Calculated properties

YGe2NbO6 (Amm2, no. 38) by r²SCAN → hole conductivity effective mass (directional harmonic mean) 1.014 m_e